DFT results

jarlite-type Na₂Sr₇Al₆F₃₄ by r2SCAN meta-GGA => calculated electronic band gap 8.15 eV
LaMgB₅O₁₀ [P2₁/c, no. 14] by HSE06 hybrid DFT => calculated electronic band gap 7.80 eV
GaVSe₃ [Pnma, no. 62] by HSE06 hybrid DFT => calculated electronic band gap 0.98 eV
Eu₂AmTaO₆ [P2₁/c, no. 14] by HSE06 hybrid DFT => calculated electronic band gap 1.15 eV
K₂Os(NO)(NO₂)₂Cl₃ [P2₁/m, no. 11] by r2SCAN meta-GGA => calculated electronic band gap 2.65 eV
Sr₂AgCl₆ [P2₁/c, no. 14] by HSE06 hybrid DFT => calculated electronic band gap 1.48 eV
Rb2GeI2Cl2 [I4/mmm] by r²SCAN+rVV10 => calculated electronic band gap 1.64 eV
AuGe₂Te₂ [C2/c, no. 15] by HSE06 hybrid DFT => calculated electronic band gap 0.00 eV